{"formula": "amorphous HfO2 with 6.7×10¹⁴ OH/cm²", "case": "reaction Si2H6 → SiH3* + SiH3*, 1.19 nm² supercell", "xc": "HSE06-D3(BJ)//r2SCAN+rVV10", "remark": "not checked against measurements; one patch of a glass that a learned potential made; other bonds change too", "energy of the adsorbed products relative to the separated reactants [eV]": -0.78}
{"formula": "amorphous Ta2O5 with 4.7×10¹⁴ OH/cm²", "case": "reaction O-H* + Ru(EtCp)(dmpd) → O-Ru(EtCp)* + Hdmpd (Ru(EtCp)(dmpd) = (2,4-dimethylpentadienyl)(ethylcyclopentadienyl)ruthenium), lateral cell area 1.27 nm², under 10 Pa of gas", "xc": "transition-state theory on optB88-vdW//r2SCAN+rVV10", "remark": "not checked against measurements; one patch of a glass that a learned potential made; the slab has a lower form", "lg(k_des/s⁻¹) for gaseous product desorption, T = 250 °C": 2.2}